* wurtzite AlN in P6$_{3}$mc, No. 186, substitutional carbon impurity at the nitrogen site next to a substitutional zirconium impurity at the aluminum site, charge +1, spin 1/2, about C3v symmetry, nucleus: Al with 3 N at 1.87 to 1.89 Å and 1 C at 1.97 Å, 1.97 Å from the atom with the most spin, mean of 3 alike: HSE06 hybrid DFT (remark: the isotropic part lacks core polarization) ²⁷Al isotropic hyperfine coupling constant -23.1 MHz, axial part b of the aluminum-27 hyperfine interaction (A∥ = A$_{iso}$ + 2b) 1.79 MHz
* alpha-Al$_{2}$O$_{3}$, substitutional gallium impurity at the aluminum site next to a substitutional germanium impurity at the aluminum site, charge 0, spin 1/2, about C3 symmetry, nucleus: Al with 6 O at 1.84 to 1.99 Å, 3.47 Å from the atom with the most spin, mean of 3 alike: PBEsol on HSE06 geometries (remark: this charge is never the stable one; the isotropic part lacks core polarization) ²⁷Al isotropic hyperfine coupling constant 5.43 MHz, axial part b of the aluminum-27 hyperfine interaction (A∥ = A$_{iso}$ + 2b) 0.74 MHz